{"formula": "GaAs(110) (clean surface)", "case": "F atom (bonded to W; one of 6 alike) of intact adsorbed WF6, coverage 0.74 per nm²", "xc": "r2SCAN+rVV10", "internuclear distance of the fluorine-tungsten bond [Å]": 1.94, "vertical distance above the highest heavy atom of the adsorbate-free surface [Å]": 0.8}